diamond cubic silicon, pair made of a Cr interstitial and substitutional Ga, charge 0, spin 5/2, about C3v symmetry, nucleus: Si with 4 Si at 2.32 to 2.42 Å and 1 Cr at 2.50 Å, 2.5 Å from the atom with the most spin, mean of 3 alike / PBEsol on HSE06 geometries (remark: the isotropic part lacks core polarization) / ²⁹Si isotropic hyperfine coupling constant 5.30 MHz / silicon-29 dipolar hyperfine coupling constant (A∥ − A_iso)/2 1.06 MHz
polar orthorhombic (Pca21) ZrO2 with La on 12.5% of the cation sites and Mo on 6.25% of the cation sites, stress-free, one quasi-random Zr26La4Mo2O64 cell / DFT-r2SCAN (remark: not checked against measurements) / tr(ε_∞)/3 5.08
zinc-blende indium(III) phosphide, Tc dopant on an In site, spin magnetic moments of 2 and 1 μB in charge states +2 and +1, respectively / HSE06 + one-dimensional multiphonon theory (remark: other routes probably dominate; such values missed their lab check badly, and real capture can be far faster) / hole capture cross-section σ_p at 300 K via direct multiphonon emission, defect charge q = +1 before capture 5.6e-20 cm² / hole capture cross-section σ_p at 150 K via direct multiphonon emission, defect charge q = +1 before capture 3e-20 cm² / hole capture cross-section σ_p at 450 K via direct multiphonon emission, defect charge q = +1 before capture 6.9e-20 cm² / direct multiphonon hole capture coefficient at 300 K for the defect in charge state +1 7.9e-13 cm³/s / activation energy of the hole capture cross section near 300 K for charge state +1 0.02 eV
(101)-oriented alpha-cristobalite SiO2 with 4.9 Q3 Si-OH surface sites per nm², band of the Al-C stretch of CH3 bonded to Al (mixed with the antisymmetric Al-O stretch of O bonded to two Al and C; one mode per cell) at the reacting site after the step O-SiMe3* + [AlMe2(OiPr)]2 → O-Al2Me3(OiPr)2* + SiMe4 (earlier: SiMe3(NMe2) binds at O-H and loses NMe2 as HNMe2), 1.6 nm² surface cell / r2SCAN+rVV10 (remark: the product may have lower forms) / mean length of the bonds involved in the stretch 1.949 Å / Cartesian interatomic force constant along the bond 12.5 eV/Å²
cubic gallium(III) phosphide, Ba dopant on a Ga site / DD-RSH-CAM / shortest Ba–P separation, defect charge +1 2.85 Å / off-center distance of the Ba dopant, charge state +1 1.16 Å / shortest Ba–P separation, defect charge 0 2.81 Å / off-center distance of the Ba dopant, charge state 0 1.02 Å / shortest Ba–P separation, defect charge -1 2.87 Å / off-center distance of the Ba dopant, charge state -1 0.98 Å
cubic BN (F-43m) with Se on 6.25% of the N sites (5.3×10²¹ cm⁻³), periodic array of neutral dopants, at the undoped r2SCAN lattice, no spin-orbit coupling / TASK on r2SCAN geometries (remark: the same calculation in HSE06 missed its lab check) / electron conductivity effective mass 0.457 m_0 / plasma energy E_p without background dielectric screening 4.00 eV
(100)-oriented indium(III) arsenide surface [F-43m], slab thickness 18.3 Å, stepped cleavage surface, lateral cell dimensions 6.11 × 6.11 Å, In at depth 1.82 Å from the uppermost atom / DFT-r2SCAN (remark: the clean faces are a reconstruction, which may need heat to form; may depend on the slab's thickness) / q_Bader 0.75 e / minimum In-As distance 2.655 Å
dissociation of adsorbed SiH2Cl2 into adsorbed SiH2Cl and Cl on PF3-precovered Ni/Si-terminated NiSi(111) (2.6 PF3/nm²), supercell area of 1.16 nm² / rev-vdW-DF2 (remark: this method missed its lab check on clean surfaces' barriers; the saddle is mainly another motion than the bond's breaking) / activation energy from the adsorbed reactant 0.59 eV / reverse barrier referenced to the products adsorbed separately 2.04 eV / transition-state energy relative to the gas-phase reactant 0.24 eV
bare Co(0001), O atom (bonded to 3 Co of the surface) of the adsorbed product of the step OH* → O* + H* (earlier: OH is adsorbed alone), coverage 1.19 per nm² / RPBE ΔSCF on r2SCAN+rVV10 geometries (remark: not checked against measurements; the product may have lower forms) / XPS chemical shift of O 1s vs. O bonded to 2 H in H2O(g) (adsorbate-free surface work function added) -5.71 eV
HZO [Pc], pair made of an Y dopant on a Zr site and an Y dopant on a Zr site, polar orthorhombic phase, Hf and Zr in alternate (001) planes, charge 0, atom: Y with 8 O at 2.11 to 2.91 Å, part of the defect / PBEsol ΔSCF on r2SCAN geometries (remark: such values missed their lab check, which had only other elements) / Y 3d core-level binding energy shift relative to substitutional Y on the Hf site in charge state -1 0.27 eV
non-crystalline Ga-Zn oxide of metal composition Ga:Zn = 1:1, Zn atom (neighbours O at 1.89, 1.98, 1.99 and 2.20 Å; nearest metal Ga at 2.82 Å; 2.29 Å from the defect) at an O vacancy (charge +2; the missing O was bonded to 2 Ga and 1 Zn; nearest metals Ga at 1.7 Å, Ga at 2.0 Å, Zn at 2.3 Å, Ga at 2.6 Å and Ga at 2.7 Å) / HSE06 ΔSCF on r2SCAN geometries (remark: not checked against measurements; a learned potential made the glass; without the cell's charged background, about 0.2 eV higher per unit of positive charge) / Zn 2p core-level shift (CLS) from the mean Zn binding energy in the pristine film 0.99 eV
Ru diffusion along the Σ5 (001) twist GB in fcc Rh / DFT-r2SCAN (remark: this method missed its lab check) / activation energy Q for diffusion parallel to [-130], incl. any defect formation 2.11 eV